First-principles data

## TaIr intermetallic (Pmma), point defect Pb_Ir (site 2 of 2), substituted fraction x = 1/12
HSE results
remark: doubtful: it includes the strain energy of another functional's geometry
substitution energy E_sub: 3.15 eV

## SnB4O7 (Pmn2_1), point defect Ga_B (site 1 of 2), substituted fraction x = 1/16
r²SCAN results
substitution energy E_sub: 2.51 eV

## orthorhombic BaSi2 (Pnma), Zn substituting for Si (site 1 of 3), 1 in 32
HSE results
substitution energy E_sub: 1.23 eV

## zirconium cobalt germanide Zr4Co7Ge6 (Im-3m), point defect Pb_Ge, substituted fraction x = 1/12
r²SCAN results
substitution energy E_sub: 2.20 eV

## SiSn (C2), Bi substituting for Sn (site 3 of 5), 1 in 15
HSE results
remark: doubtful: it includes the strain energy of another functional's geometry
substitution energy E_sub: 1.06 eV

## zirconium niobium germanide Zr3Nb2Ge3 (P6_3/mcm), point defect Sn_Ge, substituted fraction x = 1/12
GGA-PBEsol results
substitution energy E_sub: 1.01 eV

## Pt12InSn3 (P4/mmm), Al substituting for Pt (site 1 of 5), 1 in 24
PET-OMat-S (machine-learned potential) results
substitution energy E_sub: -0.77 eV

## LaY2In3 (P4/mmm), Al substituting for In (14-fold site), 1 in 12
MACE-MPA-0 (machine-learned potential) results
substitution energy E_sub: 0.27 eV